Ga3NAs2 (space group P3m1) by PBEsol -> theoretical band gap 0.00 eV
tetragonal HfZrTi2Cr2Ru2 (space group P-4m2, tetragonal) by r2SCAN (remark: doubtful) -> density of states within about 0.2 eV of the Fermi level 0.749 states/eV per atom, spin polarisation near the Fermi level -76.90 %, shear modulus (Hill average) 75.11 GPa, Young's modulus (Hill average) 193.5 GPa, elastic constant C11 249.1 GPa, elastic constant C12 109.4 GPa
tetragonal Al5P2As3 (space group I-4m2, tetragonal), at 4 GPa by GFN1-xTB (tight binding) -> volume 20.5 Å³ per atom
CaCo2O3 (space group Cmmm) by PBEsol+DMFT -> largest lasting moment of a d shell in the paramagnet 2.841 μB, largest instantaneous moment of a d shell 2.882 μB